Computed values

* NdZn2Al2 (I4/mmm, no. 139): r²SCAN (remark: 4f moments left out) magnetic moment 0.00 μB per atom